According to r²SCAN+D3(BJ)-ATM, Al₂LuLaO₆ (P4/mmm, No. 123) has a theoretical minimum vertical band gap of 4.226 eV.

At the SevenNet-l3i5 (machine-learned potential) level, Zr₃HfS₈ (Cmmm, No. 65) (remark: doubtful: it relaxed to a cell whose proportions differ from the given one's by over 8%) shows a lowest q = 0 optical phonon frequency ν_opt (minus sign if imaginary) of -111.8 cm-1.